Calculated properties

Crystal & System & Theory & Remark & Result \\
\hline
gaseous Ti(SiH2I)I3 & - & ωB97X-D3(BJ) & - & permanent dipole moment 1.37 D \\
gaseous Zn(C7H9N)2(C2H3OS)2 (C7H9N has SMILES Cc1cncc(C)c1, C2H3OS has SMILES CC(=O)[S-]) & from the crystal with space group P-1, 2 formula units per primitive cell & rev-vdW-DF2 & - & total dipole moment 6.72 D; ⟨Zn–S⟩ 2.302 Å; ⟨Zn–N⟩ 2.080 Å \\
gaseous V(NtBu)(NH2)3 & - & PBE0-D3(BJ) & - & permanent dipole moment 0.47 D; energy of the highest occupied molecular orbital -6.50 eV; theoretical HOMO–LUMO gap 5.75 eV; ZPE 532.3 kJ/mol; S°(298 K) 474 J/(mol K); harmonic wavenumber of the strongest infrared band 751 1/cm \\
Ga + W system (two neutral atoms in free space) & lowest state found, a positive value means W is the positive end of the dipole & scalar-relativistic r2SCAN & - & dipole moment at a separation of 0.8 Å 4.12 D; dipole moment at a separation of 0.9 Å 4.76 D; dipole moment at a separation of 1 Å 4.46 D; dipole moment at a separation of 1.1 Å 2.62 D; dipole moment at a separation of 1.2 Å 2.66 D; dipole moment at a separation of 1.3 Å 2.62 D \\
gaseous Ru(GeCl3)2(CO)4 & from the crystal with space group P21, 4 formula units per primitive cell & rev-vdW-DF2 & - & total dipole moment 5.28 D; ⟨Ru–C⟩ 1.958 Å; ⟨Ru–Ge⟩ 2.548 Å \\
gaseous Hf(NH2NH)F3 & - & ωB97X-D3(BJ) & - & permanent dipole moment 5.05 D \\
gaseous ZnMeBr & name: bromo(methyl)zinc & ωB97M-V without VV10//ωB97X-D3(BJ) & - & total dipole moment 2.37 D \\
gaseous Ni(NH2)2 & name: diamidonickel & ωB97M-V without VV10//ωB97X-D3(BJ) & - & total dipole moment 0.00 D \\
gaseous Si2I6 & from the crystal with space group Pnma, 4 formula units per primitive cell & rev-vdW-DF2 & - & total dipole moment 0.00 D; lowest harmonic vibrational frequency 16 1/cm; ⟨Si–I⟩ 2.456 Å; mean Si-Si bond length 2.355 Å \\
gaseous ZrF(OH) & name: fluoro(hydroxo)zirconium & ωB97M-V without VV10//ωB97X-D3(BJ) & a ground state's spin is unsure & total dipole moment 2.02 D \\
gaseous BMe2Cl & name: chlorodimethylborane & ωB97M-V without VV10//ωB97X-D3(BJ) & - & total dipole moment 1.59 D \\
gaseous PMe2(OiPr) & - & PBE0-D3(BJ) & - & permanent dipole moment 0.35 D; energy of the highest occupied molecular orbital -6.37 eV; theoretical HOMO–LUMO gap 6.24 eV; ZPE 456.6 kJ/mol; S°(298 K) 409 J/(mol K); harmonic wavenumber of the strongest infrared band 1014 1/cm \\
gaseous Hf(MeCp)(NMe2)3 & - & PBE0-D3(BJ) & - & permanent dipole moment 0.52 D; energy of the highest occupied molecular orbital -5.58 eV; theoretical HOMO–LUMO gap 5.32 eV; ZPE 934.6 kJ/mol; S°(298 K) 642 J/(mol K); harmonic wavenumber of the strongest infrared band 2959 1/cm \\
gaseous LaCp2H & - & PBE0-D3(BJ) & - & permanent dipole moment 3.93 D; energy of the highest occupied molecular orbital -6.04 eV; theoretical HOMO–LUMO gap 4.69 eV; ZPE 450.0 kJ/mol; S°(298 K) 435 J/(mol K); harmonic wavenumber of the strongest infrared band 1306 1/cm \\
V + Zn system (two neutral atoms in free space) & lowest state found, a positive value means Zn is the positive end of the dipole & scalar-relativistic r2SCAN & - & dipole moment at a separation of 0.6 Å -2.75 D; dipole moment at a separation of 0.7 Å -3.57 D; dipole moment at a separation of 0.8 Å -4.22 D; dipole moment at a separation of 0.9 Å -4.71 D; dipole moment at a separation of 1 Å -4.84 D; dipole moment at a separation of 1.1 Å -1.08 D \\
gaseous Ir(CH2CHCHCH2)(SiH3) & - & ωB97X-D3(BJ) & - & permanent dipole moment 1.17 D \\
gaseous WCl5(OSiMe3) & - & PBE0-D3(BJ) & - & permanent dipole moment 5.33 D; energy of the highest occupied molecular orbital -8.60 eV; theoretical HOMO–LUMO gap 3.94 eV; ZPE 321.1 kJ/mol; S°(298 K) 586 J/(mol K); harmonic wavenumber of the strongest infrared band 951 1/cm \\
F + Cs system (two neutral atoms in free space) & lowest state found, a positive value means Cs is the positive end of the dipole & scalar-relativistic r2SCAN & - & dipole moment at a separation of 0.2 Å 3.44 D; dipole moment at a separation of 0.25 Å 2.41 D; dipole moment at a separation of 0.3 Å 3.43 D; dipole moment at a separation of 0.35 Å 1.91 D; dipole moment at a separation of 0.4 Å -0.98 D; dipole moment at a separation of 0.45 Å -0.76 D \\
gaseous GeF2Br2 & name: dibromodifluorogermane & ωB97M-V without VV10//ωB97X-D3(BJ) & - & total dipole moment 1.72 D \\
Hg + Bi system (two neutral atoms in free space) & lowest state found, a positive value means Bi is the positive end of the dipole & scalar-relativistic r2SCAN & - & dipole moment at a separation of 0.45 Å 0.59 D; dipole moment at a separation of 0.5 Å 1.64 D; dipole moment at a separation of 0.6 Å 1.40 D; dipole moment at a separation of 0.7 Å 1.45 D; dipole moment at a separation of 0.8 Å -0.91 D; dipole moment at a separation of 0.9 Å -3.25 D \\
S + Ag system (two neutral atoms in free space) & lowest state found, a positive value means Ag is the positive end of the dipole & scalar-relativistic r2SCAN & - & dipole moment at a separation of 0.6 Å 0.42 D; dipole moment at a separation of 0.7 Å 0.17 D; dipole moment at a separation of 0.8 Å 1.34 D; dipole moment at a separation of 0.9 Å 1.50 D; dipole moment at a separation of 1 Å 1.76 D; dipole moment at a separation of 1.1 Å 0.76 D \\
gaseous Ir(C5Me5)(cod) & name: (1,5-cyclooctadiene)(pentamethylcyclopentadienyl)iridium & ωB97M-V without VV10//ωB97X-D3(BJ) & - & total dipole moment 2.17 D \\
gaseous Be(OH) & name: hydroxoberyllium & ωB97M-V without VV10//ωB97X-D3(BJ) & - & total dipole moment 1.10 D \\
gaseous MoO2BrI & - & ωB97X-D3(BJ) & - & permanent dipole moment 1.55 D \\
gaseous PtCl(CO)2 & name: dicarbonylchloroplatinum & ωB97M-V without VV10//ωB97X-D3(BJ) & - & total dipole moment 3.48 D \\
gaseous TiCl4 & from the crystal with space group P21/c, 4 formula units per primitive cell & rev-vdW-DF2 & - & total dipole moment 0.00 D; lowest harmonic vibrational frequency 110 1/cm; ⟨Ti–Cl⟩ 2.179 Å \\
Kr + Hf system (two neutral atoms in free space) & lowest state found, a positive value means Hf is the positive end of the dipole & scalar-relativistic r2SCAN & - & dipole moment at a separation of 1.4 Å -0.24 D; dipole moment at a separation of 1.5 Å -0.37 D; dipole moment at a separation of 1.6 Å -0.66 D; dipole moment at a separation of 1.8 Å -1.91 D; dipole moment at a separation of 2 Å -2.52 D; dipole moment at a separation of 2.2 Å -2.94 D \\
gaseous nBuNH2 & name: butylamine & ωB97M-V without VV10//ωB97X-D3(BJ) & - & total dipole moment 1.36 D; α$_{iso}$ (static, electronic) 9.41 Å3 \\
gaseous Zr(OMe)4(NH3) & name: amminetetramethoxozirconium & ωB97M-V without VV10//ωB97X-D3(BJ) & - & total dipole moment 1.38 D \\
gaseous PI3 & name: phosphorus triiodide & ωB97M-V without VV10//ωB97X-D3(BJ) & - & total dipole moment 0.04 D \\
gaseous CH4 & name: methane & ωB97M-V without VV10//ωB97X-D3(BJ) & - & total dipole moment 0.00 D; α$_{iso}$ (static, electronic) 2.50 Å3 \\
K + Hg system (two neutral atoms in free space) & lowest state found, a positive value means Hg is the positive end of the dipole & scalar-relativistic r2SCAN & - & dipole moment at a separation of 0.7 Å -2.37 D; dipole moment at a separation of 0.8 Å -1.66 D; dipole moment at a separation of 0.9 Å -1.96 D; dipole moment at a separation of 1 Å -2.70 D; dipole moment at a separation of 1.1 Å -3.59 D; dipole moment at a separation of 1.2 Å -4.45 D \\